DFT results

DFT (PBEsol) gives tetragonal ordered Ta1.5Nb1.5In (I4mm) a density of states within about 0.2 eV of the Fermi level of 0.582 states/eV per atom, a shear modulus (Hill average) of 71.54 GPa, a Young's modulus (Hill average) of 187.2 GPa, an elastic constant C11 of 292.9 GPa, an elastic constant C12 of 99.45 GPa and an elastic constant C13 of 122.7 GPa.

MS-PBEl gives tetragonal In3Sb2As (I4/mmm) a density of states within about 0.2 eV of the Fermi level of 0.558 states/eV per atom.

rVV10 gives monoclinic SnWS2Se2 (Pm) (external pressure of 4 GPa) a density of states within about 0.2 eV of the Fermi level of 0.246 states/eV per atom.

DFT-LDA predicts that cubic Ni3AgIn4 (Im-3m) ([001], [110] shear strain component = +1.5%) has a density of states within about 0.2 eV of the Fermi level of 0.391 states/eV per atom.

HSEsol predicts that SrCuPb (P63/mmc) (on the lattice of SrCuGe) has a density of states within about 0.2 eV of the Fermi level of 0.332 states/eV per atom.

r2SCAN meta-GGA gives tetragonal Co2Ni2GeSi (P4mm) a density of states within about 0.2 eV of the Fermi level of 0.650 states/eV per atom, a spin polarisation near the Fermi level of -76.98 % and a largest spin moment on one atom of 1.166 μB.

MS-PBEl gives cubic MgTi3C (Pm-3m) (fixed MgZr3C cell) a density of states within about 0.2 eV of the Fermi level of 0.775 states/eV per atom.

DFT (PBEsol) gives tetragonal PtTi4Al5 (P4/m) a density of states within about 0.2 eV of the Fermi level of 0.607 states/eV per atom.